According to DFT (LDA), Bi7SbO12 (space group P1, triclinic) (remark: doubtful: it includes the strain energy of another functional's geometry) has an energy of mixing from Bi2O3 and Sb2O3 in the Pccn structure of -2.047 meV/atom.